amorphous indium-gallium oxide (3:1 In:Ga), O atom (bonded to 4 In; to 3 In without the defect; 3.57 Å from the defect) at an O vacancy (charge 0; the missing O was bonded to 3 In and 1 Ga; nearest metals In at 1.9 Å, In at 2.2 Å, In at 2.5 Å, Ga at 3.1 Å and Ga at 3.5 Å)
functional: HSE06 on r2SCAN geometries
remark: such values missed their lab check; a learned potential made the glass; it may ionize in a larger cell; includes a lasting rearrangement of the glass; the sign means little, as η is near 1
quadrupole coupling C_Q of ¹⁷O: 2.22 MHz

amorphous indium gallium zinc oxide with an atomic ratio of In:Ga:Zn = 4:1:1, O atom (of a hydroxyl; neighbours In at 2.13 Å (which has 5 O), In at 2.25 Å (6 O), In at 2.53 Å (6 O); H at 0.978 Å; 0.98 Å from the defect) at interstitial H (charge +1; as a hydroxyl; nearest metals In at 2.4 Å, In at 2.6 Å, In at 2.7 Å, Zn at 2.7 Å and In at 3.1 Å)
functional: DFT (r2SCAN)
remark: not checked against measurements; a learned potential made the glass; without the cell's charged background, about 0.2 eV higher per unit of positive charge; with the core hole its sign may differ
initial-state O 1s binding-energy shift (relative to its element's mean in the defect-free film): 1.16 eV
initial-state O 1s binding-energy shift (relative to the same atom without the defect): 1.63 eV

CH3N(C)CHCH(ads) → CH3N(C)CHC(ads) + H(ads) on CoAl(110) with mixed Al/Co termination
functional: optB88-vdW//rev-vdW-DF2
remark: not checked against measurements; the program warned about an electronic state
reaction energy (each species adsorbed separately): -0.36 eV

gaseous AlMe(vinyl), name: methyl(vinyl)aluminium
functional: PBE0-D3(BJ)//ωB97X-D3(BJ)
remark: not checked against measurements
vertical ionization energy: 7.11 eV
adiabatic ionization energy: 6.25 eV
vertical electron affinity: 0.51 eV
adiabatic electron affinity: 0.90 eV
anion vertical detachment energy: 1.16 eV

a vacancy of O at the 180° domain wall on (110) in polar orthorhombic (Pca21) Hf0.5Zr0.5O2, with the tetragonal pattern reversed and the polar layers in register, cations ordered in planes that alternate along c, charge +2, defect at (0.25, 0.25, 0.25) of the non-polar parent's cell, 4-fold O site, one defect per 74 Å² of wall
functional: LDA on r2SCAN+rVV10 geometries
remark: not checked against measurements; uncorrected for its images' field, which can attract the wall
binding energy to the wall (positive if they attract): -0.029 eV
size of its energy difference between the two domains: 0.156 eV

Y/Ta co-doped tetragonal Hf0.5Zr0.5O2 (P42/nmc) with 6.25% Y and 6.25% Ta on the cation sites, clamped to the polar phase's (001) plane at -2% biaxial strain, in its own lowest orientation, one quasi-random Hf14Zr14Y2Ta2O64 cell
functional: DFT (r2SCAN)
remark: not checked against measurements; the tetragonal cell is distorted, and is tetragonal only on average
shortest edge of the pseudocubic cell: 4.960 Å
middle edge of the pseudocubic cell: 5.167 Å
longest edge of the pseudocubic cell: 5.314 Å

perovskite SrTiO3 with 5 Zr for Ti in 8 formula units, one quasi-random cell, stress-free
functional: DFT-PBEsol
remark: not checked against measurements
energy relative to 0.375 perovskite SrTiO3 + 0.625 perovskite SrZrO3: 68.4 meV per formula unit

the reactant complex of the gas-phase ligand exchange Ir(MeCp)(cod) + AlH3 → IrH(cod) + AlH2(MeCp), singlet; cod: 1,5-cyclooctadiene
functional: ωB97X-D3(BJ)
entropy at 298 K and 1 bar relative to the separated reactants: -168.8 J/(mol K)
Ir-Al distance (additional bond between the two reactants): 2.72 Å
Ir-Al Mayer bond order (additional bond between the two reactants): 0.39
total Hirshfeld charge on the first reactant's atoms: 0.40 e

the reaction RhCl(CO)2* → Rh(CO)2* + Cl* on Rh(111) precovered with 6.0 CH3 per nm², 1.01 nm² cell
functional: harmonic transition-state theory on RPBE//rev-vdW-DF2
remark: the layer rearranges into a higher form than its reference, and a lower one may exist; the search may have missed a lower arrangement of the layer; may be too fast, as any rise to the separated fragments isn't counted
log10 of the forward rate constant in s⁻¹ (200 °C): 9.8
log10 of the forward rate constant in s⁻¹ (300 °C): 10.4
log10 of the forward rate constant in s⁻¹ (400 °C): 10.9
log10 of the reaction probability per collision from the gas (300 °C, if the layer doesn't block it): -0.2

bixbyite In2O3 (Ia-3), F on O's site next to Mg on In's site, charge +1, spin 1/2, on the In site with 6 O at a mean 2.18 Å, about C1 symmetry, nucleus: O with 4 In at 2.14 to 2.30 Å, 2.7 Å from the atom with the most spin
functional: hybrid DFT (HSE06)
principal ¹⁷O hyperfine value (smallest in size): 2.31 MHz
principal ¹⁷O hyperfine value (middle in size): 2.68 MHz
principal ¹⁷O hyperfine value (largest in size): -41.5 MHz
core-polarization part of the isotropic ¹⁷O hyperfine coupling: 12.6 MHz

otherwise H-covered Si(110), reaction Si2H5* → SiH* + SiH4(g) (elimination from an adsorbed fragment; the group's SiH3 leaves with one of its own H atoms) at two bonded surface atoms (Ge-Si2H5 and Ge-H), 1.25 nm² cell
functional: r2SCAN+rVV10
remark: not checked against measurements
reaction energy (to the separated products): 2.07 eV

sapphire (Al2O3), aluminum-site cobalt, neutral, 1e20 defects/cm³
functional: r2SCAN + T-matrix and Boltzmann transport
remark: this method missed its lab check
mean phonon-defect scattering rate from the force-constant change alone (2 THz): 0.051 ns⁻¹
mean phonon-defect scattering rate from the force-constant change alone (3 THz): 0.28 ns⁻¹
mean phonon-defect scattering rate from the force-constant change alone (4 THz): 0.89 ns⁻¹
mean phonon-defect scattering rate from the force-constant change alone (6 THz): 4.8 ns⁻¹
mean phonon-defect scattering rate from the force-constant change alone (8 THz): 15 ns⁻¹
mean phonon-defect scattering rate from the force-constant change alone (12 THz): 34 ns⁻¹

Y,Nb co-doped antipolar orthorhombic Pbca ZrO2 with 6.25% Y and 6.25% Nb on the cation sites, clamped to the polar phase's (001) plane at -2% biaxial strain, in its own lowest orientation, one quasi-random Zr28Y2Nb2O64 cell
functional: DFT (LDA)
remark: not checked against measurements
energy relative to the polar Pca21 film: -42.0 meV per formula unit

cubic zinc-blende Al0.67Sc0.33N with 4.17% of the cations substituted by In, stress-free, one quasi-random Al30Sc16In2N48 cell
functional: DFT-PBEsol
remark: not checked against measurements
lattice constant a: 4.556 Å

InP, silver at an interstitial site, with the pure elements as reservoirs
functional: r2SCAN+rVV10 with HSE06 band edges
remark: a lower state may be missing; not checked against measurements
formation energy with Fermi level in mid gap: 1.28 eV
most stable charge with Fermi level in mid gap: 1 e

ion-pair production in the gas phase (e + HCOF → FCO⁺ + H⁻ + e)
functional: CCSD(T)//ωB97X-D3(BJ)
remark: not checked against measurements
thermochemical threshold energy at 0 K: 12.89 eV